Calculated properties

compound & symmetry & system & functional & remark & result \\
\hline
Cd1 Hg1 Te2 & R3m, no. 160 & - & PBE+D3(BJ) & doubtful & D(E) averaged from about 0.2 eV below to about 0.2 eV above E_F 0.054 states/eV per atom \\
RuNiPt2 & P4/mmm & - & DFT-LDA & - & D(E) averaged from about 0.2 eV below to about 0.2 eV above E_F 1.532 states/eV per atom; mean Fermi speed 2.979 10⁵ m/s \\
B1 Ga1 N1 Sb1 & R3m, no. 160 & - & GGA-PBEsol & - & D(E) averaged from about 0.2 eV below to about 0.2 eV above E_F 0.140 states/eV per atom \\
TaPbSe2 & P-6m2 & at 2 GPa & revPBE & - & D(E) averaged from about 0.2 eV below to about 0.2 eV above E_F 0.430 states/eV per atom; mean Fermi speed 5.017 10⁵ m/s \\
Cu3 Pt1 & C2/m, no. 12 & -2.25% biaxial strain in the (100) plane, other dimensions held & GGA-PBEsol & - & D(E) averaged from about 0.2 eV below to about 0.2 eV above E_F 0.368 states/eV per atom; mean Fermi speed 6.581 10⁵ m/s; E_strain 20.39 meV atom⁻¹; mean in-plane normal stress in the tension-positive convention -11.98 GPa \\
Hf1 N2 Zr1 & P-3m1, no. 164 & - & GGA-PBEsol & doubtful & D(E) averaged from about 0.2 eV below to about 0.2 eV above E_F 0.289 states/eV per atom \\
B2 IrAl & Pm-3m, no. 221 & - & AM05 & doubtful & D(E) averaged from about 0.2 eV below to about 0.2 eV above E_F 0.261 states/eV per atom \\
CoAgAlAs & Pm & -0.75% biaxial strain in the (001) plane & GGA-PBE & - & D(E) averaged from about 0.2 eV below to about 0.2 eV above E_F 0.568 states/eV per atom; E_strain 0.620 meV atom⁻¹; mean in-plane normal stress in the tension-positive convention -0.962 GPa \\
C4 Hf1 Zr3 & C2/m, no. 12 & +3% biaxial strain in the (010) plane, other dimensions held & GGA-PBE & - & D(E) averaged from about 0.2 eV below to about 0.2 eV above E_F 0.153 states/eV per atom; E_strain 37.60 meV atom⁻¹; mean in-plane normal stress in the tension-positive convention 14.67 GPa \\
Nb1 P1 & P-6m2, no. 187 & on the lattice of WP & WC & - & D(E) averaged from about 0.2 eV below to about 0.2 eV above E_F 0.284 states/eV per atom; mean Fermi speed 3.599 10⁵ m/s \\
Cs2LiInI6 & P4/mmm & at 1 GPa & GGA-PBEsol & - & D(E) averaged from about 0.2 eV below to about 0.2 eV above E_F 0.173 states/eV per atom \\
Co1 Ir1 Mn2 & C2/m, no. 12 & +2% biaxial strain in the (001) plane & GGA-PBEsol & not the ground state & D(E) averaged from about 0.2 eV below to about 0.2 eV above E_F 1.491 states/eV per atom; mean Fermi speed 2.755 10⁵ m/s; spin polarization near the Fermi level 4.30 %; largest local magnetic moment (spin contribution) 0.819 Bohr magnetons; E_strain 14.61 meV atom⁻¹; mean in-plane normal stress in the tension-positive convention 9.511 GPa \\
As1 F1 Rb4 & R-3m, no. 166 & - & GGA-PBEsol & doubtful & D(E) averaged from about 0.2 eV below to about 0.2 eV above E_F 0.038 states/eV per atom \\
Ru3Sn2 & R-3m & - & GGA-PBEsol & - & D(E) averaged from about 0.2 eV below to about 0.2 eV above E_F 1.237 states/eV per atom; spin polarization near the Fermi level -4.93 %; largest local magnetic moment (spin contribution) 0.295 Bohr magnetons \\
C2 Mo1 Nb1 & P4/mmm, no. 123 & - & r²SCAN & - & D(E) averaged from about 0.2 eV below to about 0.2 eV above E_F 0.451 states/eV per atom; mean Fermi speed 7.004 10⁵ m/s; polycrystalline shear modulus in the Voigt-Reuss-Hill approximation 196.1 GPa; E_Hill 490.2 GPa; elastic stiffness c11 569.1 GPa; elastic stiffness c12 262.2 GPa \\
Mo3 N4 W1 & C2/m, no. 12 & +6.75% shear strain between [100] and [010] & GGA-PBE & - & D(E) averaged from about 0.2 eV below to about 0.2 eV above E_F 0.475 states/eV per atom; E_strain 36.85 meV atom⁻¹; τ 17.04 GPa \\